When Ir4PtIn5 (space group P4/mmm) is calculated with r2SCAN, the worst-axis ρ_0λ is 15.1 ×10⁻¹⁶ Ω m².

We ran r2SCAN on Ag15In4Sb (space group P4/mmm) and found that its N(E_F) is 0.27 per eV per atom.

We ran r2SCAN on Ca3ZnAl (space group Cmcm) and found that its average partial charge on calcium by Bader partitioning is 1.21 e, its average partial charge on zinc by Bader partitioning is -1.63 e and its average partial charge on aluminum by Bader partitioning is -1.99 e.

When Cs2HfCl2F4 (space group C2/m) is calculated with r2SCAN+rVV10, the electron band mass is 3.80 mₑ.

We ran r2SCAN+rVV10 on La2GaAlBr2 (space group P3m1) and found that its average volume per atom is 30 Å³ per atom.

When Mg3TaPt12 (space group P4/mmm) is calculated with r2SCAN, the small-sphere absorption in water over the 400–700 nm range is 11 μm²/μm³ and the small-sphere absorption in water over the 700–1350 nm range is 3.9 μm²/μm³.

When ZrTa3B4 (space group Pmm2) is calculated with r2SCAN, the formation energy per atom is -0.8 eV atom⁻¹.

When La3Cu2Si4 (space group C2/m) is calculated with r2SCAN, the La 5d contribution to N(E_F) in states per eV per La atom is 0.94, the La 4f contribution to N(E_F) in states per eV per La atom is 0.057, the Cu 3d contribution to N(E_F) in states per eV per Cu atom is 0.098 and the Si 3p contribution to N(E_F) in states per eV per Si atom is 0.17.

When HfTi5Rh6 (space group Immm) is calculated with r2SCAN (remark: metallic, and in good metals electrons carry most of the heat), the Pugh's ratio B/G is 3.05, the compressional wave velocity is 5.49 km s⁻¹, the transverse elastic wave velocity v_t is 2.62 km s⁻¹, the average sound velocity is 2.95 km s⁻¹, the Θ_D is 355 K and the κ_ph,min is 0.98 W/(m·K).

When Zr2TiAg (space group P4/mmm) is calculated with r2SCAN, the mean Zr Bader volume is 20.7 Å^3, the mean Ti Bader volume is 15.8 Å^3 and the mean Ag Bader volume is 23.2 Å^3.

We ran r2SCAN on LaZr9O20 (space group P1) and found that its calculated band gap is 1.1 eV.

We ran r2SCAN on ThV2O6(SeO3) (space group Pbcm) and found that its E(VB) − E(VB−1) is 0.00 eV.

We ran r2SCAN+rVV10 on Rb2CoVS4 (space group Fddd) and found that its VB1–VB2 splitting in the spin channel of the VBM is 0.00 eV.

When SrFeAlO4 (space group I-4) is calculated with r2SCAN+U, the density of states effective mass for electrons is 39 mₑ, the N_c at room temperature is 6.2e+21 per cm³, the separation between the lowest conduction band and the next one of the same spin is 0.14 eV, the effective mass of a hole (m*_h) is 21 mₑ, the m*_DOS,h is 19 mₑ and the effective density of states for holes at room temperature is 2e+21 per cm³.

When C15H9BF2O3 (space group P-1) is calculated with r2SCAN+rVV10, the E(VB) − E(VB−1) is 0.21 eV.

When La2Co4Ge3P (space group P4mm) is calculated with r2SCAN, the worst-axis ρ_0λ is 16.6 ×10⁻¹⁶ Ω m² and the degree of transport spin polarisation is 35 %.